Simulation summary

r²SCAN predicts that the 36 Zn atoms in amorphous Ga-Zn oxide (Ga:Zn = 1:1) (defect-free, quenched sample 3) (remark: such values missed their lab check; a learned potential made the glass) has an overall mean magnitude of the ⁶⁷Zn NMR quadrupolar coupling C_Q of 23.1 MHz, a magnitude of the ⁶⁷Zn quadrupole coupling constant C_Q averaged over the 31 atoms with 4 O nearest neighbors of 22.3 MHz and a magnitude of the ⁶⁷Zn quadrupole coupling constant C_Q averaged over the 3 atoms with 5 O nearest neighbors of 12.3 MHz.
r²SCAN gives the 12 Zn atoms in amorphous mixed oxide of indium, gallium and zinc in the atomic proportions 3:2:1 (no defects, quench #7) (remark: such values missed their lab check; a learned potential made the glass) an overall mean magnitude of the ⁶⁷Zn NMR quadrupolar coupling C_Q of 21.2 MHz and a magnitude of the ⁶⁷Zn quadrupole coupling constant C_Q averaged over the 10 atoms with 4 O nearest neighbors of 21.4 MHz.
HSE06 on r²SCAN geometries predicts that the 12 Zn atoms in amorphous In-Zn oxide (In:Zn = 5:1) (defect-free, quenched sample 7) (remark: such values missed their lab check; a learned potential made the glass) has an overall mean magnitude of the ⁶⁷Zn NMR quadrupolar coupling C_Q of 21.7 MHz, a magnitude of the ⁶⁷Zn quadrupole coupling constant C_Q averaged over the 8 atoms with 4 O nearest neighbors of 22.2 MHz and a magnitude of the ⁶⁷Zn quadrupole coupling constant C_Q averaged over the 4 atoms with 5 O nearest neighbors of 20.8 MHz.
HSE06 on r²SCAN geometries gives the 36 Zn atoms in amorphous ternary oxide containing indium and zinc in a mole ratio of 1 to 1 (no defects, quench #5) (remark: such values missed their lab check; a learned potential made the glass) an overall mean magnitude of the ⁶⁷Zn NMR quadrupolar coupling C_Q of 22.7 MHz, a magnitude of the ⁶⁷Zn quadrupole coupling constant C_Q averaged over the 29 atoms with 4 O nearest neighbors of 22.7 MHz and a magnitude of the ⁶⁷Zn quadrupole coupling constant C_Q averaged over the 6 atoms with 5 O nearest neighbors of 18.0 MHz.
HSE06 on r²SCAN geometries predicts that the 24 Zn atoms in amorphous ternary oxide containing gallium and zinc in a mole ratio of 2 to 1 (no defects, quench #4) (remark: such values missed their lab check; a learned potential made the glass) has an overall mean magnitude of the ⁶⁷Zn NMR quadrupolar coupling C_Q of 20.1 MHz and a magnitude of the ⁶⁷Zn quadrupole coupling constant C_Q averaged over the 23 atoms with 4 O nearest neighbors of 19.1 MHz.